First-principles data

Compound  Symmetry  Case  Method  Result
Pt-Au compound Pt<sub>2</sub>Au  P-3m1, no. 164  -  WC  DOS within ~0.2 eV of E<sub>F</sub> 1.205 states/eV per atom; mean Fermi speed 4.096 10⁵ m/s
Zr-Ru-Zn compound Zr<sub>2</sub>RuZn  P4/mmm, no. 123  (110) slab, 6.9 Å thin film  r2SCAN+D3(BJ)-ATM  DOS within ~0.2 eV of E<sub>F</sub> 0.696 states/eV per atom
Mg-Y-Pd-Au compound Mg<sub>3</sub>Y<sub>3</sub>Pd<sub>2</sub>Au  -  (10-10)-oriented film, roughly 13 angstroms thick, using the ordered phase's crystallographic axes, outermost yttrium atoms replaced by scandium  LDA  DOS within ~0.2 eV of E<sub>F</sub> 0.907 states/eV per atom
barium copper oxide Ba<sub>2</sub>CuO<sub>4</sub>  I4/mmm, no. 139  (001) slab, 12.8 Å thin film  PBEsol  DOS within ~0.2 eV of E<sub>F</sub> 0.692 states/eV per atom
Ca2PtP  Amm2  -  r²SCAN  DOS within ~0.2 eV of E<sub>F</sub> 0.577 states/eV per atom; mean Fermi speed 2.950 10⁵ m/s
Ag-Cu compound AgCu<sub>5</sub>  P4/mmm, no. 123  -  r2SCAN+SOC  DOS within ~0.2 eV of E<sub>F</sub> 0.285 states/eV per atom
magnesium palladium phosphide MgPd<sub>3</sub>P  -  (010)-oriented film, ca. 8 Å thick, in the ordered crystal's own setting  r²SCAN  DOS within ~0.2 eV of E<sub>F</sub> 0.487 states/eV per atom
Ti-Ta-Ni-Au compound TiTaNiAu  P4mm, no. 99  -  LDA  DOS within ~0.2 eV of E<sub>F</sub> 0.509 states/eV per atom; mean Fermi speed 4.386 10⁵ m/s
Y-Nb-Ru compound YNb<sub>2</sub>Ru<sub>3</sub>  P4/mmm, no. 123  -  HSE06  DOS within ~0.2 eV of E<sub>F</sub> 0.582 states/eV per atom
Ru2NiCu5  P3m1  (11-20) surface, 3.9 Å film  HISS  DOS within ~0.2 eV of E<sub>F</sub> 0.273 states/eV per atom; electron spin polarization in an energy window around E<sub>F</sub> 27.80 %; largest single-site spin moment (m<sub>max</sub>) 1.853 Bohr magnetons
Ba2In  Pnma  (010) surface, 5.8 Å film  LDA  DOS within ~0.2 eV of E<sub>F</sub> 0.951 states/eV per atom
Rh-Co compound RhCo<sub>4</sub>  R-3m, no. 166  (10-11) slab, 6.6 Å thin film  PBEsol  DOS within ~0.2 eV of E<sub>F</sub> 1.291 states/eV per atom; electron spin polarization in an energy window around E<sub>F</sub> -50.25 %; largest single-site spin moment (m<sub>max</sub>) 1.931 Bohr magnetons